Calculated properties

## InGa3Sb4 (P3m1)
DFT-PBEsol results
remark: without LO-TO splitting
highest-frequency Γ mode without LO–TO splitting: 210 cm^-1